Relaxed structures from a DFT study of amorphous Ru48W12C40; melt-quenched

They can include metastable forms, forms that only their symmetry keeps from distorting, and reference structures, such as a clean host or a free molecule. Many lattices were held, and may come from another functional. Learned potentials proposed many of the starting structures, and made any amorphous part.

A cell of the glass (56 C, 67 Ru and 17 W atoms), relaxed in PBEsol with its volume free:
140
Lattice="11.6195 0 0 0 11.6195 0 0 0 11.6195" pbc="T T T"
Ru 7.998 5.023 0.019
Ru 8.368 0.702 0.112
Ru 5.234 4.835 0.098
Ru 1.709 5.574 0.059
C 6.338 11.327 0.084
C 9.358 2.605 0.218
C 9.358 9.717 0.249
Ru 6.679 7.294 0.545
Ru 3.799 7.358 0.5
C 0.596 10.07 0.46
Ru 5.62 1.339 0.84
C 3.487 1.424 0.833
C 0.577 2.736 0.83
C 9.672 5.735 0.826
Ru 0.859 8.07 0.775
Ru 7.453 9.901 0.884
W 1.422 0.886 1.044
C 3.609 5.435 1.219
Ru 9.62 7.844 1.169
C 0.831 4.13 1.342
C 3.805 9.277 1.322
Ru 7.791 2.768 1.519
C 11.577 10.884 1.455
Ru 2.806 3.38 1.617
C 6.692 4.544 1.566
Ru 3.731 11.289 1.892
Ru 10.387 2.143 1.956
W 11.213 5.859 2.165
Ru 9.732 10.366 2.211
Ru 5.432 8.874 2.462
Ru 5.196 5.67 2.561
W 8.241 5.822 2.559
Ru 7.588 0.265 2.707
Ru 2.34 5.918 2.676
C 1.03 7.389 2.718
W 2.481 8.959 2.849
C 7.207 9.86 2.863
C 9.543 0.636 3.015
C 10.436 3.677 3.153
Ru 0.208 0.034 3.335
C 3.964 2.973 3.31
C 2.174 10.946 3.34
Ru 2.504 1.49 3.427
W 11.116 8.554 3.431
Ru 0.851 3.799 3.453
C 9.841 6.948 3.522
Ru 5.171 1.334 3.555
C 7.128 1.931 3.594
Ru 6.726 3.806 3.618
Ru 8.176 8.261 3.625
C 5.375 7.305 3.657
C 0.606 1.879 3.973
C 4.667 4.048 3.954
C 8.141 4.919 4.466
C 2.043 5.024 4.514
Ru 10.149 5.09 4.491
Ru 4.05 8.282 4.729
Ru 6.331 10.034 4.692
W 3.854 11.051 4.699
Ru 10.484 2.435 4.836
Ru 6.57 6.205 4.85
Ru 1.76 7.283 4.836
Ru 3.898 5.656 4.936
Ru 9.457 11.53 4.863
Ru 1.312 10.003 5.14
C 0.164 8.351 5.448
Ru 7.097 1.224 5.48
Ru 2.946 3.216 5.471
C 7.712 7.695 5.606
C 11.313 11.293 5.55
Ru 1.172 0.985 5.663
Ru 9.881 7.633 5.652
C 7.708 10.983 5.754
W 5.613 3.888 6.026
Ru 8.25 3.747 6.108
C 11.065 3.888 6.064
C 4.752 9.607 6.06
C 8.995 1.787 6.166
Ru 1.186 4.996 6.309
C 2.935 0.185 6.368
Ru 4.62 1.342 6.595
C 5.084 5.805 6.663
Ru 5.814 7.974 6.714
Ru 8.207 9.333 6.658
C 1.666 2.559 6.871
W 10.86 9.802 6.929
Ru 10.333 5.441 7.11
Ru 7.969 6.298 7.156
Ru 3.242 7.295 7.157
Ru 6.09 10.715 7.203
Ru 10.451 0.77 7.261
C 4.227 3.249 7.282
W 0.561 7.31 7.286
C 7.097 4.502 7.56
C 1.172 9.613 7.623
W 3.406 10.119 7.643
Ru 0.014 3.157 7.848
C 5.017 6.43 7.936
C 6.168 0.899 7.95
Ru 8.01 1.685 8
Ru 2.252 0.971 8.089
C 2.165 5.779 8.092
C 2.07 8.608 8.172
Ru 9.83 7.819 8.289
W 2.586 3.695 8.456
C 7.426 9.7 8.542
C 0.099 1.25 8.763
C 6.663 4.17 8.857
Ru 9.329 10.507 8.912
Ru 5.437 2.408 8.955
Ru 8.783 4.553 9.04
Ru 5.691 8.836 9.129
Ru 0.355 5.328 9.17
C 8.428 6.645 9.245
Ru 0.671 10.929 9.228
C 3.609 1.608 9.279
C 0.022 7.312 9.409
C 4.197 10.174 9.548
C 8.671 0.646 9.646
Ru 3.697 6.19 9.637
W 6.432 6.164 9.65
Ru 6.83 11.445 9.7
Ru 10.036 2.084 9.797
Ru 2.51 8.961 10.147
C 1.427 4.098 10.292
W 8.067 8.467 10.337
Ru 0.972 2.132 10.367
C 2.922 4.504 10.417
W 7.515 2.819 10.455
Ru 9.988 6.462 10.523
C 0.997 7.559 10.454
W 10.742 9.009 10.487
W 3.178 0.063 10.666
C 5.225 7.605 10.728
Ru 3.719 2.751 10.912
C 1.518 10.542 11.066
C 5.63 2.936 11.165
Ru 10.654 11.438 11.324
W 10.812 4.111 11.416
Ru 4.949 9.843 11.438

A cell of the glass (56 C, 67 Ru and 17 W atoms), relaxed in PBEsol with its volume free:
140
Lattice="11.6298 0 0 0 11.6298 0 0 0 11.6298" pbc="T T T"
C 3.698 8.893 0.037
C 8.591 1.881 0.082
Ru 7.212 3.398 0.148
Ru 0.548 9.952 0.061
Ru 3.157 10.894 0.146
Ru 10.4 7.779 0.493
C 10.342 11.41 0.49
C 4.981 5.831 0.557
C 0.932 7.93 0.667
Ru 11.33 5.289 0.778
Ru 6.835 10.097 0.773
Ru 3.646 4.474 1.107
C 8.682 8.927 1.095
C 5.394 3.233 1.157
Ru 5.882 1.254 1.368
Ru 9.646 3.046 1.357
Ru 6.951 5.859 1.426
W 5.103 8.002 1.375
W 8.617 0.485 1.624
Ru 2.611 2.076 1.556
C 4.016 0.516 1.7
Ru 0.032 0.775 1.657
C 11.542 3.547 1.729
Ru 2.465 8.919 1.823
C 8.271 4.424 1.931
C 4.802 6.011 2.038
Ru 10.151 9.987 1.991
C 0.694 10.22 2.031
Ru 0.844 6.9 2.477
Ru 7.48 8.178 2.481
C 6.806 11.315 2.509
Ru 1.474 4.308 2.598
Ru 9.322 6.187 2.571
Ru 4.846 10.447 2.611
W 2.241 11.406 2.718
Ru 6.5 3.623 2.799
C 3.287 3.564 2.915
C 4.072 8.447 3.041
C 9.273 1.929 3.103
C 5.399 5.397 3.173
C 10.811 7.29 3.392
C 0.676 1.023 3.646
Ru 11.262 2.763 3.584
Ru 0.415 9.138 3.726
Ru 4.591 1.196 3.79
Ru 8.064 10.406 3.827
C 1.741 5.715 3.936
Ru 7.508 1.365 4
W 8.955 3.946 3.968
C 10.245 10.091 4.02
W 7.031 6.166 4.183
W 10.172 0.436 4.373
W 2.311 2.28 4.434
Ru 11.26 5.456 4.396
C 7.492 8.321 4.442
C 5.972 2.533 4.513
Ru 4.493 4.138 4.478
W 3.09 9.453 4.533
Ru 4.34 6.975 4.581
C 4.76 11.014 4.635
Ru 9.591 8.278 4.664
C 2.872 5.544 4.765
Ru 5.839 9.338 5.104
Ru 1.287 11.416 5.104
Ru 1.675 7.29 5.244
C 8.329 0.073 5.388
C 10.425 3.661 5.399
C 1.07 9.416 5.696
Ru 7.254 3.604 5.821
C 7.719 5.585 6.006
C 11.248 6.412 6.124
C 4.047 8.14 6.087
Ru 0.472 3.251 6.235
Ru 3.634 11.569 6.171
C 1.526 1.439 6.273
Ru 5.047 2.198 6.308
Ru 7.695 7.598 6.429
C 9.367 0.324 6.454
Ru 2.794 4.477 6.465
C 4.727 4.108 6.64
Ru 9.549 5.225 6.575
C 9.428 8.576 6.712
Ru 8.093 10.176 6.731
C 0.482 10.368 6.746
Ru 5.846 5.763 6.784
Ru 11.428 8.287 6.827
Ru 7.455 1.185 6.866
C 6.151 10.093 6.86
Ru 11.323 0.683 6.965
W 9.513 2.728 7.212
Ru 2.616 9.04 7.198
Ru 5.331 8.332 7.588
Ru 2.734 2.012 7.713
Ru 0.66 5.866 7.667
C 4.464 0.885 7.826
C 1.482 3.99 7.918
Ru 3.25 6.613 7.963
C 6.803 6.964 8.213
C 1.532 7.603 8.282
Ru 7.512 4.173 8.445
C 9.505 4.522 8.559
Ru 9.659 9.088 8.6
W 5.812 10.947 8.595
C 7.904 2.086 8.684
Ru 4.56 4.266 8.652
Ru 0.369 10.237 8.708
W 9.079 11.541 8.667
C 10.506 1.34 8.758
Ru 5.926 2.009 8.808
C 4.151 9.52 8.792
Ru 0.339 2.634 8.882
Ru 3.082 11.228 8.865
Ru 8.866 6.455 9.089
C 3.918 5.87 9.584
C 6.575 7.369 9.557
Ru 11.56 7.612 9.6
Ru 11.068 4.888 9.83
C 6.153 3.767 9.942
W 2.193 4.469 9.859
W 2.409 8.833 9.881
W 9.44 2.726 10.028
C 1.457 11.071 10.221
Ru 2.237 1.528 10.304
C 9.567 7.968 10.268
Ru 5.422 8.882 10.331
C 7.005 10.244 10.405
C 4.1 0.43 10.483
Ru 11.239 0.472 10.46
C 5.419 0.931 10.504
Ru 6.062 5.701 10.514
Ru 7.396 0.615 10.623
C 1.021 5.864 10.911
W 4.507 2.766 10.975
Ru 9.06 10.164 10.992
C 1.444 7.223 11.144
Ru 3.525 6.855 11.186
Ru 7.757 7.744 11.239
W 0.374 2.826 11.468
C 2.461 3.242 11.502
W 8.998 5.439 11.488

A cell of the glass (56 C, 67 Ru and 17 W atoms), relaxed in PBEsol with its volume free:
140
Lattice="11.6178 0 0 0 11.6178 0 0 0 11.6178" pbc="T T T"
Ru 1.93 8.629 0.012
Ru 7.714 0.136 0.143
C 2.426 1.049 0.7
C 8.663 5.282 0.726
Ru 11.117 7.126 0.725
C 3.676 7.603 0.745
Ru 0.514 10.807 0.796
Ru 5.713 7.717 0.967
Ru 8.145 3.225 1.093
C 1.972 3.534 1.091
Ru 5.332 10.605 1.087
W 5.996 1.704 1.305
C 6.136 3.891 1.313
Ru 10.48 4.569 1.335
Ru 9.903 0.536 1.419
Ru 0.705 1.931 1.379
W 8.931 9.251 1.455
C 6.817 9.405 1.564
C 8.086 1.332 1.825
C 0.626 5.816 1.796
C 1.826 9.433 1.846
Ru 3.381 2.387 1.881
Ru 4.856 5.4 1.984
Ru 8.338 6.706 2.068
Ru 2.389 6.872 2.108
Ru 2.787 11.269 2.161
C 4.59 0.466 2.295
C 10.522 10.468 2.252
Ru 0.076 8.854 2.615
C 6.337 6.538 2.711
Ru 7.356 11.302 2.817
Ru 9.842 2.497 2.985
W 1.559 4.313 2.997
C 0.33 2.354 3.346
Ru 6.539 3.738 3.27
C 3.268 5.537 3.388
W 0.127 0.204 3.497
Ru 11.295 6.365 3.457
C 8.928 8.257 3.482
W 6.662 8.526 3.519
Ru 5.044 1.684 3.786
C 4.491 8.644 3.801
Ru 2.566 9.18 3.754
Ru 4.832 10.632 3.804
C 8.337 3.344 4.007
C 9.373 6.926 3.953
C 2.015 11.291 4.033
W 9.529 10.238 4.085
Ru 2.148 1.916 4.324
C 0.591 8.097 4.402
W 4.017 3.883 4.524
Ru 7.362 6.127 4.501
W 4.718 6.625 4.484
C 8.243 0.13 4.563
C 9.379 3.957 4.705
C 5.822 4.877 4.764
Ru 2.027 6.696 4.753
Ru 7.388 1.822 4.937
W 11.297 3.29 5.083
C 0.269 5.386 5.18
C 10.95 11.091 5.359
Ru 8.645 8.22 5.576
W 9.789 5.693 5.724
Ru 3.017 11.444 5.731
C 0.162 8.304 5.759
Ru 4.912 8.879 5.8
Ru 7.03 10.64 5.786
C 5.076 11.235 5.769
C 3.135 2.636 5.92
Ru 1.863 4.414 6.036
Ru 0.451 0.957 6.131
C 3.517 7.313 6.149
C 6.806 8.59 6.182
C 10.514 8.649 6.297
W 9.38 0.447 6.359
Ru 5.023 1.576 6.433
C 7.798 5.28 6.431
Ru 2.112 8.772 6.432
Ru 6.143 4.027 6.514
C 7.022 2.221 6.838
Ru 8.812 3.318 6.789
C 10.607 2.149 6.855
Ru 0.448 6.589 6.992
Ru 6.476 6.759 7.005
C 1.666 10.996 7.045
C 3.3 2.442 7.309
Ru 4.088 5.635 7.256
Ru 11.357 10.313 7.282
C 8.239 10.777 7.465
C 2.119 5.566 7.64
C 10.589 5.361 7.735
Ru 4.802 10.752 7.758
Ru 11.488 3.55 7.898
Ru 7.039 0.672 8.077
Ru 9.953 8.013 8.115
Ru 7.319 9.093 8.124
Ru 4.13 8.139 8.249
Ru 8.618 5.706 8.285
C 1.396 8.133 8.282
C 10.413 0.055 8.361
Ru 2.19 1.141 8.361
Ru 2.486 3.828 8.59
C 0.148 8.729 8.608
Ru 2.229 10.052 8.693
C 8.095 3.69 8.816
W 9.488 1.889 8.879
Ru 6.105 4.618 8.999
C 8.153 7.507 9.04
W 4.623 2.15 9.066
C 4.62 6.274 9.117
C 5.591 9.392 9.113
C 3.649 0.013 9.157
C 0.99 2.397 9.28
Ru 2.146 6.582 9.363
Ru 9.007 10.745 9.447
Ru 11.043 5.942 9.609
Ru 6.23 7.267 9.729
Ru 0.027 0.056 9.886
C 8.036 0.755 9.921
Ru 5.395 11.413 10.232
W 7.155 2.54 10.303
C 3.121 4.438 10.464
Ru 11.062 8.962 10.473
C 1.198 10.18 10.488
Ru 11.21 2.692 10.596
Ru 9.065 4.353 10.551
C 0.69 7.255 10.665
W 4.336 8.987 10.79
Ru 2.334 2.6 10.902
W 8.872 7.073 10.935
C 5.275 1.666 10.995
C 9.144 9.35 10.99
Ru 2.811 11.263 10.974
C 11.036 4.597 11.071
Ru 4.073 6.128 11.067
Ru 7.103 9.363 11.082
Ru 4.84 3.604 11.301
C 11.084 0.963 11.57
W 1.369 5.171 11.578
Ru 6.763 5.37 11.606
